Simulation summary

We ran r²SCAN+rVV10 on Pb2RuO5 [I4mm] and found that its VB1–VB2 splitting is 1.27 eV.
We ran r²SCAN on AgGaSeS [I2$_1$2$_1$2$_1$, #24] and found that its VB1–VB2 splitting is 0.09 eV.